## Y2In in P63/mmc, (11-20) surface
GGA-PBE results
E_surf: 0.9 J m-2

## orthorhombic NaAuSn(1 1 1) surface in No. 62
r²SCAN results
E_surf: 0.6 J m-2

## orthorhombic hafnium disilicide(1 3 0) surface in No. 65
r²SCAN results
E_surf: 1.4 J m-2

## cubic MnGa4(1 1 0) surface in No. 229, another cut
r²SCAN results
E_surf: 1.3 J m-2

## hexagonal BaIr2(0001) surface in No. 191
GGA-PBE results
E_surf: 0.9 J m-2

## BaAgSb in P63/mmc, (10-11) surface
r²SCAN results
E_surf: 0.7 J m-2

## hexagonal CsPt5(10-10) surface in No. 191
GGA-PBE results
E_surf: 0.6 J m-2

## cubic KBaAs(2 1 1) surface in No. 216
r2SCAN+rVV10 results
remark: may be polar
E_surf: 0.6 J m-2

## hexagonal Cs2Pt3CdTl4(0001) surface in No. 194
r²SCAN results
E_surf: 0.1 J m-2

## orthorhombic Ca2SmMg4Ge4(1 2 1) surface in No. 71
r²SCAN results
E_surf: 0.7 J m-2

## tetragonal LaPtP(1 1 2) surface in No. 109
r2SCAN+rVV10 results
E_surf: 1.2 J m-2

## BaIr2P2 in I4/mmm, (001) surface, another cut
GGA-PBE results
E_surf: 0.7 J m-2